DFT results

vacuum-separated ZrO2 (011) slab containing 12 cation planes and constructed from the non-centrosymmetric orthorhombic structure (space group Pca2_1), 1 O²⁻ relocated to the positive face from the negative face for every 76 Å², 1 by 2 surface cell, polar direction parallel to c by one-shot HSE06 on r2SCAN+rVV10 orbitals and geometries (remark: not checked against measurements; rough, as the bare film leaves this phase) => energy change from the bare film (per pair of charges put on the faces, negative if favorable) 2.158 eV
substrate-free HfO2 film 8 cation layers thick, cut parallel to the (100) plane of the tetragonal P42/nmc crystal, indices referred to a 3.6 × 3.6 × 5.2 Å cell, 1 O adsorbed as peroxide per 37 Å² surface cell on each side by HSE06 on r2SCAN+rVV10 geometries (remark: not checked against measurements; it may have no barrier to the lower form; rough, as the bare film leaves this phase; only metastable) => energy change from the bare film (per O added as a peroxide, taking up O2, negative if favorable) 1.172 eV
vacuum-separated Hf0.5Zr0.5O2 (001) slab containing 4 cation planes and constructed from the non-centrosymmetric orthorhombic structure (space group Pca2_1), polar c axis, alternating Hf/Zr planes, (1×2) surface cell, 1 O²⁻ added to the positive face and as many removed from the negative face per 53 Å² by r2SCAN+rVV10 (remark: not checked against measurements; it may have no barrier to the lower form; rough, as the bare film leaves this phase; only metastable) => energy change from the bare film (per pair of charges put on the faces, negative if favorable) 2.971 eV